Computed values

When a (11-20)-cut slab of B4 (wurtzite, P63mc) ZnO with 10 cationic layers and vacuum on both sides (with 4 adsorbed H2O per face in a 29 Å² surface unit cell) is calculated with r²SCAN on r²SCAN+rVV10 geometries (remark: not checked against measurements), the total energy minus the energies of bulk wurtzite (B4, P63mc) and isolated H2O at 0 K is -151.9 meV per cation.

When a free-standing (11-20) film of 10 cation layers cut from wurtzite (P63mc) AlN (with 4 H2O taken up on each face per 27 Å² cell) is calculated with r²SCAN+rVV10 (remark: not checked against measurements), the total energy minus the energies of bulk wurtzite (B4, P63mc) and isolated H2O at 0 K is -396.0 meV per cation.

When a (11-20)-cut slab of B4 (wurtzite, P63mc) GaN with 10 cationic layers and vacuum on both sides (with 3 adsorbed H2O per face in a 29 Å² surface unit cell) is calculated with one-shot HSE06 on r²SCAN+rVV10 orbitals and geometries (remark: not checked against measurements), the total energy minus the energies of bulk wurtzite (B4, P63mc) and isolated H2O at 0 K is -175.7 meV per cation.